First-principles data

Calculations on orthorhombic Pd$_{3}$S [Cmcm] with r²SCAN yield an atomic volume of 15.8 A^3/atom. Calculations on monoclinic Ga$_{7}$Ge$_{5}$ [Cm] with r²SCAN yield an atomic volume of 18.4 A^3/atom. With r²SCAN, we obtain for Y2FeAu [P4/mmm] (+1.5% biaxial strain in the (001) plane) (remark: doubtful) an atomic volume of 22.4 A^3/atom. With r²SCAN, we obtain for monoclinic iron monosilicide [P2$_{1}$/c] (uniaxial strain ∥ [100]: -0.8%) an atomic volume of 10.8 A^3/atom. Calculations on MgBiSeS [R3m] with PET-OMat-S (machine-learned potential) yield an atomic volume of 23.3 A^3/atom. With HSE, we obtain for trigonal CdMg$_{5}$Se$_{6}$ [P3m1] an atomic volume of 26.7 A^3/atom. Calculations on half-Heusler TiPtGe [F-43m] (+1.5% uniaxial strain along [110]) with PET-MAD-S 1.6 (machine-learned potential) yield an atomic volume of 17.6 A^3/atom. With PET-MAD-S 1.6 (machine-learned potential), we obtain for Ba2Pt2Pd2Sb3 [I-4m2] an atomic volume of 25.6 A^3/atom.